DFT results

HfZr4N5 (space group Immm) by LDA (VWN) -> calculated band gap 0.00 eV
tetragonal HfMo2N5Nb2 (space group I4mm) by DFT (PBE) -> calculated band gap 0.00 eV